Crystal; Space group; Method; Remark; E_f [eV/atom]
monoclinic NbSn2Se6; C2/m, monoclinic; TM; doubtful: it includes the strain energy of another functional's geometry; -0.54